Within HSE, C on the O site complexed with Ga on the Hf site in ordered Hf₀.₅Zr₀.₅O₂ [Pc] (polar orthorhombic phase, Hf and Zr in alternate (001) planes, charge 0, spin 1/2, on the O site with 2 Hf and 1 Zr at a mean 2.11 Å, about C1 symmetry, nucleus: Zr with 7 O at 2.03 to 2.83 Å and 1 C at 2.31 Å, 2.31 Å from the atom with the most spin) (remark: this charge is never the stable one; the isotropic part is numerically unsure by about 3 MHz; the isotropic part lacks core polarization) is found to have an isotropic hyperfine parameter a for zirconium-91 of 12.6 MHz.
Sr on the Zr site complexed with the O vacancy in baddeleyite (ZrO₂) (charge +1, spin 1/2, on the O site with 3 Zr at a mean 2.09 Å, about C1 symmetry, nucleus: Zr with 7 O at 2.04 to 2.19 Å, 2.17 Å from the atom with the most spin) was studied in r²SCAN on HSE06 geometries (remark: this charge is never the stable one; the isotropic part is numerically unsure by about 3 MHz; the isotropic part lacks core polarization; in a test radical the isotropic part was over 25% off the all-electron value), where its isotropic hyperfine parameter a for zirconium-91 equals 12.0 MHz.
Within HSE, C on the Al site complexed with Zr on the Al site in α-Al₂O₃ (charge +1, spin 1/2, about C3 symmetry, nucleus: Zr with 6 O at 2.00 to 2.10 Å, part of the defect, 3.07 Å from the atom with the most spin) (remark: this charge is never the stable one; the isotropic part is numerically unsure by about 3 MHz; the isotropic part lacks core polarization) is found to have an isotropic hyperfine parameter a for zirconium-91 of 4.24 MHz.
Ga on the Si site complexed with Zr on the Si site in α-quartz SiO₂ [P3₂21] (charge 0, spin 1/2, about C1 symmetry, nucleus: Zr with 4 O at 1.90 to 2.05 Å, part of the defect, 2.05 Å from the atom with the most spin) was studied in PBEsol on HSE06 geometries (remark: HSE06, which gave the structure, may spread the hole too far; the isotropic part is numerically unsure by about 3 MHz; the isotropic part lacks core polarization), where its isotropic hyperfine parameter a for zirconium-91 equals 14.1 MHz.